When Hg1 Pb2 Se3 Sn1 Te1 [Pm] (at a pressure of 3 GPa) is calculated with r²SCAN, the density of states within about 0.2 eV of the Fermi energy is 0.141 states/eV per atom.
When In5 Mg1 O8 [F-43m] is calculated with HSE06 (remark: doubtful: it includes the strain energy of another functional's geometry), the formation energy from the elements is -1.72 eV per atom.
We ran r2SCAN+D3(BJ) on P1 Pb1 [P-3m1] and found that its volume is 23.8 Å³/atom.
When Mo1 O12 Sb6 [R-3] is calculated with HSE06, the density is 5.175 g/cm3, the average nearest-neighbor distance ⟨dNN⟩ is 1.947 angstrom, the a is 11.03 angstrom, the c-axis lattice parameter is 9.306 angstrom and the Sb-site bond length averaged over the 6 nearest neighbours is 2.561 angstrom.